bare wurtzite ZnO(10-10), In atom (in C2H6In; bonded to 2 C, and to 2 O of the surface) of the adsorbed product of the step InMe3 → InMe2* + Me*, coverage 0.75 per nm²
functional: r2SCAN ΔSCF on r2SCAN+rVV10 geometries
remark: not checked against measurements; the product may have lower forms
ΔBE(In 3d5/2) vs. In bonded to 3 C in InMe3(g): -0.53 eV
initial-state component of the In 3d5/2 CLS relative to In bonded to 3 C in gaseous TMIn: 0.77 eV
screening part of the In 3d5/2 shift with respect to In bonded to 3 C in gaseous trimethylindium: -1.30 eV

hydroxylated bixbyite In2O3(111), with 3.4 bridging OH per nm², surface In atom (bonded to 5 O, and to O of the adsorbate; 1.4 Å below the adsorbate-free surface's top heavy atom) beside reacted acetylacetone (enol) (split into C5H7O2 (on In) and H (on O)), coverage 0.56 per nm²
functional: r2SCAN ΔSCF on r2SCAN+rVV10 geometries
remark: other products may be lower
ΔEB(In 3d5/2) relative to the substrate line: 0.12 eV
ΔBE_initial(In 3d5/2) vs. substrate peak: 0.05 eV
screening component of the substrate-referenced indium 3d5/2 binding-energy shift: 0.07 eV

AlN (10-10) face with all top aluminum sites singly occupied by OH and all top nitrogen sites singly occupied by hydrogen, In atom (bonded to 3 C, and to O of the surface) of intact adsorbed InMe3, θ = 1.08 nm⁻²
functional: PBEsol ΔSCF on r2SCAN+rVV10 geometries
remark: not checked against measurements; the surface is metastable, as it has a lower form
ΔBE(In 3d5/2) vs. In bonded to 3 C in InMe3(g): -1.98 eV

bare (110) face of InAs, surface In atom (bonded to 3 As, and to C of the adsorbate; 0.1 Å below the adsorbate-free surface's top heavy atom) beside the adsorbed product of the step AlMe3 → AlMe2* + Me*, θ = 0.64 nm⁻²
functional: HSE06 ΔSCF on r2SCAN+rVV10 geometries
remark: its lab check passed, but had no case like this; the product may have lower forms
ΔEB(In 3d5/2) relative to the substrate line: -0.26 eV